Formula, System, experimental value, Method, Work function [eV]
silver (Ag), "(111) slab, 11.7 Å thin film", "work function = 4.6 eV (single crystal, (111) face, UPS secondary electron cutoff)", PBE+D3, 4.51
ZrGa3, "(100) film, ~10 Å thick, outermost Ga replaced by Cd", -, PBE, 4.09